DFT results

formula & symmetry & theory & result \\
\hline
tetragonal CuNiTe$_{2}$ & P-4m2, no. 115 & r2SCAN+rVV10 & average QTAIM atomic volume of Cu 13.0 Å3; average QTAIM atomic volume of Ni 13.4 Å3; average QTAIM atomic volume of Te 29.7 Å3 \\
tetragonal ScHfRuAl & P4mm, no. 99 & r2SCAN & average QTAIM atomic volume of Sc 11.0 Å3; average QTAIM atomic volume of Hf 14.9 Å3; average QTAIM atomic volume of Ru 23.5 Å3; average QTAIM atomic volume of Al 21.6 Å3 \\
orthorhombic ScTaP & Pnma, no. 62 & r2SCAN & average QTAIM atomic volume of Sc 11.0 Å3; average QTAIM atomic volume of Ta 18.5 Å3; average QTAIM atomic volume of P 21.2 Å3 \\
monoclinic Rb$_{2}$BiPuS$_{4}$ & P2/m, no. 10 & r2SCAN+rVV10 & average QTAIM atomic volume of Rb 27.6 Å3; average QTAIM atomic volume of Bi 22.5 Å3; average QTAIM atomic volume of Pu 20.9 Å3; average QTAIM atomic volume of S 32.1 Å3 \\
hexagonal LaRhPdSn & P-6m2, no. 187 & r2SCAN & average QTAIM atomic volume of La 21.5 Å3; average QTAIM atomic volume of Rh 21.7 Å3; average QTAIM atomic volume of Pd 21.2 Å3; average QTAIM atomic volume of Sn 22.3 Å3 \\
tetragonal CoAu$_{2}$Zn$_{5}$ & I4/mmm, no. 139 & r2SCAN & average QTAIM atomic volume of Co 13.1 Å3; average QTAIM atomic volume of Au 19.7 Å3; average QTAIM atomic volume of Zn 12.4 Å3 \\
tetragonal NbIr$_{4}$Al$_{3}$ & P4/mmm, no. 123 & r2SCAN & average QTAIM atomic volume of Nb 12.9 Å3; average QTAIM atomic volume of Ir 21.7 Å3; average QTAIM atomic volume of Al 4.1 Å3 \\
rhombohedral Ba$_{8}$Pt$_{3}$Au & R-3m, no. 166 & r2SCAN+rVV10 & average QTAIM atomic volume of Ba 45.5 Å3; average QTAIM atomic volume of Pt 44.1 Å3; average QTAIM atomic volume of Au 47.6 Å3 \\